Q: What does rev-vdW-DF2 give for an ordered monolayer of the thiol C11H22S (R-SH → RS* + H*, R = undec-10-enyl, H* on a surface anion) on clean rutile TiO2(110) (grafting density 2.61 molecules/nm², 1 per simulation cell) (remark: this kind of calculation missed its lab check; sensitive to the slab's thickness; such tilts were far too large; protons moved, so the layer isn't quite the equation's product)?
A: The θ_tilt of the chains (vs surface normal) is 64 °.

Q: What does rev-vdW-DF2 give for an ordered monolayer of the sulfonic acid C10H5F17O3S (R-SO3H → RSO3* + H*, R = 1H,1H,2H,2H-perfluorodecyl, H* on a surface anion) on unpassivated (10-10) face of wurtzite ZnO (grafting density 2.98 molecules/nm², 1 per simulation cell) (remark: this kind of calculation missed its lab check; such tilts were far too large)?
A: The θ_tilt of the chains (vs surface normal) is 41 °.

Q: What does rev-vdW-DF2 give for an ordered monolayer of the amine C18H39N (R-NH2 → RNH2*, R = octadecyl) on pristine Ni(111) (grafting density 3.85 molecules/nm², 1 per simulation cell) (remark: this kind of calculation missed its lab check; such tilts were far too large)?
A: The θ_tilt of the chains (vs surface normal) is 46 °.

Q: What does rev-vdW-DF2 give for an ordered monolayer of the carboxylic acid C7H6O2 (R-COOH → RCOO* + ½ H2, R = phenyl) on bare WC(0001), ending in W (3.42 molecules per nm², 1 per cell) (remark: this kind of calculation missed its lab check; such tilts were far too large)?
A: The θ_tilt of the chains (vs surface normal) is 2 °.

Q: What does rev-vdW-DF2 give for an ordered monolayer of the carboxylic acid C12H25NO2 (R-COOH → RCOO* + H*, R = 11-aminoundecyl, H* on a surface anion) on bare (001) surface of the monoclinic polymorph of WO3 (grafting density 1.84 molecules/nm², 1 per simulation cell) (remark: this kind of calculation missed its lab check; such tilts were far too large; protons moved, so the layer isn't quite the equation's product)?
A: The θ_tilt of the chains (vs surface normal) is 71 °.

Task: estimate the rev-vdW-DF2 result for an ordered monolayer of the alkyne C20H38 (R-C≡CH → RCC* + ½ H2, R = octadecyl) on pristine Ir(111) (grafting density 5.24 molecules/nm², 1 per simulation cell) (remark: this kind of calculation missed its lab check; such tilts were far too large).
Answer: θ_tilt of the chains (vs surface normal) 2 °

Task: estimate the rev-vdW-DF2 result for an ordered monolayer of the phosphonic acid C8H19O3P (R-PO(OH)2 → RPO3H* + ½ H2, R = octyl) on pristine Cu(110) (grafting density 3.72 molecules/nm², 1 per simulation cell) (remark: this kind of calculation missed its lab check; such tilts were far too large).
Answer: θ_tilt of the chains (vs surface normal) 50 °

Q: What does rev-vdW-DF2 give for an ordered monolayer of the carboxylic acid C8H8O2 (R-COOH → RCOO* + ½ H2, R = benzyl) on bare Al(111) (3.63 molecules per nm², 1 per cell) (remark: this kind of calculation missed its lab check; such tilts were far too large)?
A: The θ_tilt of the chains (vs surface normal) is 69 °.